{"formula": "Pd2 Ru1 Sc3", "sg": "P4/mmm", "xc": "PET-OMAD-S (machine-learned potential)", "heat of formation [eV/atom]": -0.8}
{"formula": "As4 Ca1 Co6", "sg": "P-6m2", "case": "iron-on-cobalt substitution (11-fold site), substituted fraction x = 1/18", "xc": "PBEsol", "remark": "doubtful: the cells may be in different spin or electronic states, so their differences needn't come from the stated change", "substitution energy E_sub [eV]": 0.1}
{"formula": "Cd3Zn2SeTe4", "sg": "I-4m2", "xc": "r2SCAN", "heat of formation [eV/atom]": -0.6}
{"formula": "Ge1 Ir1 Mn1 Ti1", "sg": "F-43m", "case": "neutral germanium antisite on the iridium site, 32-atom supercell", "xc": "optB86b-vdW", "total spin moment ms of the cell [μ_B]": 0.932, "largest local magnetic moment (spin contribution) [μ_B]": 0.161}
{"formula": "Ba1 Nb7 O9", "sg": "P4/mmm", "case": "cadmium-on-niobium substitution (site 3 of 3), Cd doping level: 7.14%", "xc": "PBEsol", "DOS within ~0.4 eV of EF [states/eV per atom]": 0.310}
{"formula": "As2 Np1", "sg": "P4/nmm", "observed": "ordered moment 1.45 μB (ZrSiS type, for Np)", "xc": "PBEsol+SOC", "DOS within ~0.4 eV of EF [states/eV per atom]": 1.506, "largest local magnetic moment (spin contribution) [μ_B]": 2.459, "magnitude of the largest atomic orbital magnetic moment [μ_B]": 2.899}
{"formula": "V3Se4", "sg": "C2/m", "case": "(010) surface, 8.3 Å film", "xc": "PBEsol", "remark": "not the ground state; doubtful", "DOS within ~0.2 eV of EF [states/eV per atom]": 0.568, "spin polarization near EF [%]": 46.09, "largest local magnetic moment (spin contribution) [μ_B]": 1.848}
{"formula": "C1 Mn2 Sc1 Si2 Y1", "sg": "Cm", "case": "(010) surface, 3.7-Å-thick slab", "xc": "HSE06", "remark": "doubtful: it includes the strain energy of another functional's geometry", "surface formation energy [J/m2]": 1.5}